TiMnTe4 (P-3m1), at 0.5 GPa; rev-vdW-DF2; DOS near EF (about ±0.2 eV): 0.645 states/eV per atom; spin polarization P close to the Fermi level: -16.01 %; maximum site-projected spin moment: 2.914 Bohr magnetons
orthorhombic RuLiO3 (Pmmm); r²SCAN; DOS near EF (about ±0.2 eV): 0.663 states/eV per atom